Calculated properties

* α-cristobalite SiO2(101) with 4.9 single silanols per nm², etch step (*O)SiF2(CH3) + HF(g) + H2O(g) → *OH + H2O(g) + SiF3(CH3)(g) (HF breaking the last Si-O back bond, with H2O as the proton's relay), 1.63 nm² cell: r2SCAN+rVV10 Si-F distance at the transition state (a bond that the reaction forms) 1.64 Å, O-H bond length at the saddle point, shorter of two new bonds 0.96 Å, transition-state O-H distance, longer of the two bonds made 1.05 Å, fluorine–hydrogen separation in the transition state for the bond that breaks 2.10 Å, oxygen–hydrogen separation in the transition state for the bond that breaks 1.45 Å, silicon–oxygen separation in the transition state for the bond that breaks 1.92 Å